{"formula": "Cs2Al2As2S", "sg": "C2/m", "case": "at 2 GPa", "xc": "rMS-RPBEl", "V/N [Å³/atom]": 29.2}
{"formula": "hexagonal Al₃Mn₂Hf₂", "sg": "P6/mmm", "xc": "PET-OMat-S (machine-learned potential)", "remark": "not the ground state", "formation energy [eV atom⁻¹]": -0.17}
{"formula": "monoclinic ordered Pb₂SnSe₀.₅S₀.₅Te₂", "sg": "Cm", "xc": "PBEsol", "ρ_calc [g cm⁻³]": 7.690, "mean nearest-neighbor separation [Å]": 3.064, "a [Å]": 22.91, "length of lattice vector b [Å]": 4.415, "length of lattice vector c [Å]": 7.643, "∠(a, c) of the conventional cell [deg]": 109.5}
{"formula": "Cd3Zn3S2Se4", "sg": "P3m1", "xc": "PBEsol", "lowest zone-centre optic mode frequency (negative when imaginary) [cm-1]": 24.68}
{"formula": "orthorhombic ordered Ga₀.₇₅Al₀.₂₅P₀.₂₅As₀.₇₅", "sg": "Amm2", "case": "(001) biaxial strain, ε∥ = +1.5%, ε⊥ = 0", "xc": "GFN1-xTB (tight binding)", "strain energy per atom [meV atom⁻¹]": 3.906, "⟨σ∥⟩ (tension positive) [GPa]": 1.811}
{"formula": "tetragonal Mo₂Ti₃", "sg": "I4/mmm", "xc": "PBEsol", "V/N [Å³/atom]": 15.7}
{"formula": "tetragonal TlTa₃", "sg": "P4/mmm", "case": "under 1.5 GPa pressure", "xc": "r²SCAN", "remark": "without LO-TO splitting", "highest-frequency Γ mode without LO–TO splitting [cm-1]": 185}
{"formula": "monoclinic ordered Mg₀.₅Cd₀.₂₅Hg₀.₂₅Se", "sg": "Pm", "case": "in the unit cell of Mg₂CdHgTe₄", "xc": "PBEsol", "mean nearest-neighbor separation [Å]": 2.670, "average distance from the Se site to its 4 nearest neighbors [Å]": 2.715}
{"formula": "cubic Pt₃Ta", "sg": "Pm-3m", "xc": "r²SCAN+SOC", "formation energy [eV atom⁻¹]": -0.55}
{"formula": "monoclinic PtSnHfSe₆", "sg": "Cm", "case": "in the unit cell of TiSnPtSe₆", "xc": "r²SCAN+D3(BJ)", "mean nearest-neighbor separation [Å]": 2.572, "average distance from the Hf site to its 6 nearest neighbors [Å]": 2.660}
{"formula": "chalcopyrite CdGeP2", "sg": "I-42d", "xc": "SCAN+rVV10", "calculated energy band gap [eV]": 1.18, "lab value": "band gap = 1.8 eV"}
{"formula": "trigonal Nb₂SrCa₂BaO₉", "sg": "P-3m1", "xc": "r²SCAN+D3(BJ)", "highest zone-center phonon frequency of the computed cell [cm-1]": 882.8}
{"formula": "orthorhombic Mg₃SrBaO₅", "sg": "Imm2", "xc": "r²SCAN", "me* [m₀]": 0.49}
{"formula": "orthorhombic InAg", "sg": "Cmcm", "xc": "HISS+SOC", "remark": "doubtful", "⟨vF⟩ [10⁵ m/s]": 12.92}
{"formula": "orthorhombic VNb₃C₂N₂", "sg": "Pmm2", "xc": "HSE12+SOC", "calculated energy band gap [eV]": 0.00}
{"formula": "BeH2", "sg": "I-42d", "case": "-1.2% uniaxial strain along [100]", "xc": "PBEsol", "calculated energy band gap [eV]": 3.84}
{"formula": "orthorhombic ordered In₀.₇₅Ga₀.₂₅S", "sg": "Cmcm", "xc": "HSE06", "V/N [Å³/atom]": 26.9}
{"formula": "trigonal Ti₆O", "sg": "P-31m", "case": "[0001] axis strained by +3.6%, remaining dimensions unchanged", "xc": "r²SCAN", "mean nearest-neighbor separation [Å]": 2.111, "shortest O nearest-neighbour distance [Å]": 2.111, "longest O bond length in the first coordination shell [Å]": 2.111}
{"formula": "Ba2CaTe3", "sg": "P-3m1", "xc": "PBEsol on HSE06 bands+SOC", "directionally averaged electron mobility at 300 K [cm2/V·s]": 57.46, "electron mobility (⊥ c, 300 K) [cm2/V·s]": 57.17, "μe,∥c (300 K) [cm2/V·s]": 58.03, "isotropically averaged hole mobility (T = 300 K) [cm2/V·s]": 44.68, "basal-plane μp at 300 K [cm2/V·s]": 41.05, "300 K hole mobility along the crystallographic c axis [cm2/V·s]": 51.92}
{"formula": "monoclinic Cd₂CaCs₂S₄", "sg": "C2/m", "xc": "BLYP", "me* [m₀]": 0.29}
{"formula": "Na3LuI6", "sg": "R3", "xc": "PET-MAD-S 1.6+D3(BJ) (machine-learned potential)", "V/N [Å³/atom]": 36.6}
{"formula": "MgZnO2", "sg": "R-3m", "case": "+0.8% uniaxial strain along [0001]", "xc": "PBEsol on HSE06 bands+SOC", "directionally averaged electron mobility at 300 K [cm2/V·s]": 217.2, "μe along the stress axis at 300 K [cm2/V·s]": 220.8, "μn (⊥ stress, avg., 300 K) [cm2/V·s]": 215.5}
{"formula": "orthorhombic Zn₄YSr", "sg": "Immm", "xc": "r²SCAN", "lowest zone-centre optic mode frequency (negative when imaginary) [cm-1]": -35.81}
{"formula": "Ga4NAs3", "sg": "Pmm2", "xc": "LDA", "D(E) averaged from about 0.2 eV below to about 0.2 eV above EF [states/eV per atom]": 0.037}